Computed values

| compound | space group | system | method | remark | result |
|---|---|---|---|---|---|
| Zr3CuAs | Cmcm | - | LDA | - | mean density of states in a window of roughly ±0.2 eV centred on EF 0.851 states/eV per atom |
| Hf4CrC2Te | P-6m2 | constrained to the Hf4AlC2Te lattice | r2SCAN | - | mean density of states in a window of roughly ±0.2 eV centred on EF 0.341 states/eV per atom; electron spin polarization in an energy window around EF 10.67 %; largest local magnetic moment (spin contribution) 3.492 Bohr magnetons |
| ErSeI | Pmmn | +1% biaxial strain in the (001) plane | rVV10+SOC | not the ground state | mean density of states in a window of roughly ±0.2 eV centred on EF 1.145 states/eV per atom; largest local magnetic moment (spin contribution) 2.537 Bohr magnetons; maximum absolute m_orb over all atomic sites 1.852 Bohr magnetons |
| V2GaSi | P63/mmc | constrained to the Ta2GaSi lattice | PBEsol | - | mean density of states in a window of roughly ±0.2 eV centred on EF 1.018 states/eV per atom |
| In2NP | R3m | 8 GPa | vdW-DF3-opt2 | - | mean density of states in a window of roughly ±0.2 eV centred on EF 0.128 states/eV per atom |
| NiAgCu2 | P2/m | +2% biaxial strain in the (100) plane, other dimensions held | SCAN | - | mean density of states in a window of roughly ±0.2 eV centred on EF 0.494 states/eV per atom; mean Fermi velocity ⟨vF⟩ 5.195 10⁵ m/s; strain energy per atom 8.524 meV atom⁻¹; mean biaxial stress (tension positive) 6.230 GPa |
| Cu3AsSSe3 | Cm | - | PBEsol | - | mean density of states in a window of roughly ±0.2 eV centred on EF 0.307 states/eV per atom |
| TiNbO4 | I-4m2 | +4.5% shear deformation between [100] and [001] | LDA | - | mean density of states in a window of roughly ±0.2 eV centred on EF 0.667 states/eV per atom; largest local magnetic moment (spin contribution) 0.000 Bohr magnetons |
| LiBa2PtO6 | P4/mmm | - | v2-sregTM | - | mean density of states in a window of roughly ±0.2 eV centred on EF 1.026 states/eV per atom |
| Hf6Al2PN | C2/m | constrained to the Ti6Al2PN lattice | r2SCAN | - | mean density of states in a window of roughly ±0.2 eV centred on EF 0.425 states/eV per atom |
| Co2Ga3 | P-3m1 | - | MS2 | - | mean density of states in a window of roughly ±0.2 eV centred on EF 0.830 states/eV per atom |
| SnAu2InBi | P3m1 | - | LDA | - | mean density of states in a window of roughly ±0.2 eV centred on EF 0.371 states/eV per atom |